[optPBE-vdW] LaFe2AlO6 (P4/mmm): DOS within ~0.2 eV of E_F = 0.453 states/eV per atom, spin polarization near the Fermi level = -40.61 %, largest on-site spin moment = 2.491 Bohr magnetons
[DFT-LDA] Ni3N (P6322), ε_[1-100] = +1%, uniaxial: DOS within ~0.2 eV of E_F = 0.606 states/eV per atom